Simulation summary

With DFT (PBEsol), we obtain for Ga3AlN2Sb2 (space group Cmm2) a density of states within about 0.4 eV of the Fermi energy of 0.287 states/eV per atom and a highest Γ-point phonon frequency of the simulation cell of 681.5 cm⁻¹.
With optB86b-vdW, we obtain for PtSnTi2Se8 (space group P2/m, No. 10) a density of states within about 0.4 eV of the Fermi energy of 0.384 states/eV per atom.
Calculations on In2TlMn3Ti6 (space group Cmmm, No. 65) with BEEF-vdW yield a density of states within about 0.4 eV of the Fermi energy of 0.686 states/eV per atom and a mixing energy relative to Ti2MnIn and Ti2MnTl in the P4/mmm structure of 1.540 meV per atom.
With HSE06 hybrid DFT, we obtain for Sc5Nb2O12 (space group C2/m) a density of states within about 0.4 eV of the Fermi energy of 0.050 states/eV per atom.
With DFT-LDA, we obtain for ordered Sn0.4Si0.1Ge0.5 (space group Cm, No. 8) a density of states within about 0.4 eV of the Fermi energy of 0.070 states/eV per atom.
Calculations on La6Te4SO (space group C2/m) with optB88-vdW yield a density of states within about 0.4 eV of the Fermi energy of 0.651 states/eV per atom.
With r²SCAN-L, we obtain for Al4Sc3YSi4 (space group Cm, No. 8) a density of states within about 0.4 eV of the Fermi energy of 0.325 states/eV per atom.
With DFT (PBEsol), we obtain for CaCdCu4O6 (space group Pmm2) (+3% biaxial strain in the (100) plane, other dimensions held) a density of states within about 0.4 eV of the Fermi energy of 0.303 states/eV per atom and a direction-averaged in-plane stress σip (positive for tension) of 4.143 GPa.
Calculations on AuPtRhMn (space group Pmmm, No. 47) with OFR2 yield a density of states within about 0.4 eV of the Fermi energy of 0.952 states/eV per atom and a largest atomic spin magnetic moment of 3.886 μ_B.
With SOGGA, we obtain for GaNi2Cu2Zr (space group Imm2, No. 44) a density of states within about 0.4 eV of the Fermi energy of 0.581 states/eV per atom.
Calculations on Al5Ni4Ta2Ge (space group I4/mmm, No. 139) with r2SCAN meta-GGA yield a density of states within about 0.4 eV of the Fermi energy of 0.329 states/eV per atom, a highest Γ-point phonon frequency of the simulation cell of 344.9 cm⁻¹ and a mixing energy relative to TaNi2Al3 and TaNi2Ge3 in the P4/mmm structure of -1.787 meV per atom.
Calculations on TiCo5 (space group Cmmm) with DFT (PBEsol) yield a density of states within about 0.4 eV of the Fermi energy of 1.092 states/eV per atom, a spin polarisation near the Fermi level of -35.99 % and a largest atomic spin magnetic moment of 1.351 μ_B.
With HSE06 hybrid DFT, we obtain for Mn6V3NbTa2 (space group Cmmm, No. 65) (under biaxial strain of +2% in the (010) plane) a density of states within about 0.4 eV of the Fermi energy of 0.207 states/eV per atom, a strain energy Es of 14.30 meV per atom and a direction-averaged in-plane stress σip (positive for tension) of 8.756 GPa.
With DFT-LDA, we obtain for Fe6BGe2 (space group P-62m) a density of states within about 0.4 eV of the Fermi energy of 0.826 states/eV per atom, a spin polarisation near the Fermi level of -45.66 % and a largest atomic spin magnetic moment of 2.196 μ_B.
Calculations on Au4Ca4BiSb3 (space group P-43m) with vdW-DF-cx yield a density of states within about 0.4 eV of the Fermi energy of 0.090 states/eV per atom and a mixing energy relative to AuCaBi and AuCaSb in the F-43m structure of 1.635 meV per atom.
With DFT (PBEsol), we obtain for Mg2CaSr7Ba2 (space group I4mm, No. 107) a density of states within about 0.4 eV of the Fermi energy of 1.343 states/eV per atom, a Voigt–Reuss–Hill shear modulus of 7.95 GPa, an E_VRH of 19.96 GPa, a highest Γ-point phonon frequency of the simulation cell of 173.2 cm⁻¹, a mixing energy relative to BaCa4Mg and BaSr4Mg in the P4/mmm structure of 1.337 meV per atom and a ν (Hill average) of 0.256.
With HSE06 hybrid DFT, we obtain for BaCaSr4In2O2 (space group I4/mmm) a density of states within about 0.4 eV of the Fermi energy of 0.504 states/eV per atom and a highest Γ-point phonon frequency of the simulation cell of 303.2 cm⁻¹.
Calculations on Sn2Si (space group C2/m) with r2SCAN meta-GGA yield a density of states within about 0.4 eV of the Fermi energy of 0.093 states/eV per atom and a highest Γ-point phonon frequency of the simulation cell of 382.9 cm⁻¹.
Calculations on CaZn2Si2 (space group I4/mmm) with r²SCAN-L yield a density of states within about 0.4 eV of the Fermi energy of 0.199 states/eV per atom.
Calculations on WTa5CN5 (space group P3m1, No. 156) with BEEF-vdW yield a density of states within about 0.4 eV of the Fermi energy of 0.233 states/eV per atom.
Calculations on Ga2Ag6Ca3Sr (space group R3m, No. 160) with HSE06 hybrid DFT yield a density of states within about 0.4 eV of the Fermi energy of 0.414 states/eV per atom.
With DFT (PBEsol), we obtain for Al6Co4RhAg (space group I4/mmm, No. 139) a density of states within about 0.4 eV of the Fermi energy of 0.443 states/eV per atom, a Voigt–Reuss–Hill shear modulus of 97.42 GPa, an E_VRH of 247.8 GPa, a highest Γ-point phonon frequency of the simulation cell of 386.9 cm⁻¹, a mixing energy relative to RhCo2Al3 and AgCo2Al3 in the P4/mmm structure of 23.82 meV per atom and a ν (Hill average) of 0.272.
Calculations on NiPt4 (space group I4/m, No. 87) with PBEsol+SOC yield a density of states within about 0.4 eV of the Fermi energy of 1.548 states/eV per atom, a largest atomic spin magnetic moment of 0.498 μ_B and a largest single-atom μ_orb (magnitude) of 0.035 μ_B.
Calculations on Zn2MgBaGe2 (space group C2/m, No. 12) with DFT (PBEsol) yield a density of states within about 0.4 eV of the Fermi energy of 0.261 states/eV per atom and a highest Γ-point phonon frequency of the simulation cell of 233.6 cm⁻¹.
With HSE06 hybrid DFT, we obtain for Zn4Ca2B4ON (space group Cmmm, No. 65) a density of states within about 0.4 eV of the Fermi energy of 0.198 states/eV per atom.
Calculations on CdTi2 (space group Fmmm, No. 69) with AM05 yield a density of states within about 0.4 eV of the Fermi energy of 0.785 states/eV per atom.
Calculations on PbZr2O2 (space group I4/mmm, No. 139) with DFT (PBEsol) yield a density of states within about 0.4 eV of the Fermi energy of 0.467 states/eV per atom.
With revTPSS, we obtain for W4La2SiGe3C2 (space group I4mm, No. 107) (uniaxially strained by -0.8% along [110]) a density of states within about 0.4 eV of the Fermi energy of 0.452 states/eV per atom.
With HSE06 hybrid DFT, we obtain for Au7Pd2 (space group P-31m, No. 162) a density of states within about 0.4 eV of the Fermi energy of 0.276 states/eV per atom.
Calculations on W3NbSi8 (space group Pmmm, No. 47) with DFT (PBEsol) yield a density of states within about 0.4 eV of the Fermi energy of 0.221 states/eV per atom, a Voigt–Reuss–Hill shear modulus of 175.1 GPa, an E_VRH of 414.8 GPa, a ν (Hill average) of 0.184, a longitudinal wave velocity of the polycrystalline aggregate of 7.157 km/s and a vt (polycrystal) of 4.452 km/s.
Calculations on Ir3Fe (space group Fmmm, No. 69) with r²SCAN+SOC yield a density of states within about 0.4 eV of the Fermi energy of 0.739 states/eV per atom, a largest atomic spin magnetic moment of 3.108 μ_B and a largest single-atom μ_orb (magnitude) of 0.066 μ_B.
With r2SCAN meta-GGA, we obtain for Ir2Pd3 (space group C2/m) a density of states within about 0.4 eV of the Fermi energy of 1.206 states/eV per atom.